Computed values

compound; symmetry; case; theory; remark; result
orthorhombic BiLi₅O; Pnma; -; r2SCAN+rVV10; -; V/N 14.5 Å³/atom
monoclinic Al₂AgCr; Pm; -; r2SCAN; -; heat of formation -0.03 eV atom⁻¹
tetragonal Pt₃W; I4/mmm; -; r2SCAN; -; "density ρ 21.02 g/cc; cohesive energy 6.50 eV atom⁻¹; electronic density of states at the Fermi level N(E_F) 0.671 per eV per atom"
tetragonal ZnLaO₂; P4/nmm; -; PET-MAD, harmonic, on a structure that the potential relaxed and DFT didn't; -; "lowest Γ-point optical phonon frequency from a machine-learned potential (negative if imaginary) -76 cm⁻¹; maximum phonon frequency at Γ from a machine-learned interatomic potential (no NAC) 601 cm⁻¹; phonon ω_min over cell-doubling q (ML potential, < 0 if imaginary) -130 cm⁻¹; imaginary soft-mode frequency from an ML potential (most negative value, 0 if none) -130 cm⁻¹; maximum phonon frequency (machine-learning potential) 649 cm⁻¹"
VCo3Pd2; P-62m; (10-13) surface; r2SCAN; -; surface energy 2.01 J/m2
tetragonal Sn₂GaCr₂V₃; I4/m; -; r2SCAN; -; theoretical E_gap 0.00 eV
orthorhombic WIr₃O₈; Immm; -; r2SCAN; the magnetic order is undecided; magnetic moment 0.10 Bohr magnetons per atom
hexagonal FeWP; P6̄2m; -; r2SCAN; -; V/N 12.1 Å³/atom
orthorhombic IrRu₂O₅; Pmn2₁; -; r2SCAN; -; V/N 10.6 Å³/atom
Cu4Ti3O8; P2/c; (14-1) surface; r2SCAN; -; surface energy 0.82 J/m2
orthorhombic ZnSr₂GeS₅; Pbca; -; r2SCAN; -; "density ρ 3.57 g/cc; energy relative to the most stable decomposition products 81 meV/atom; cohesive energy 4.04 eV atom⁻¹"
monoclinic ZnAu₆Mn; P2₁/m; compare: mixture; BEEF-vdW; -; "formation energy calculated with the BEEF-vdW functional -0.118 eV atom⁻¹; Bayesian error estimate for the energy of formation (BEEF-vdW) 0.078 eV atom⁻¹; spread of ΔE = E − E(competing-phase mixture) 4 meV/atom; fraction of the ensemble in which it is lower in energy than the mixture of competing phases 14 %"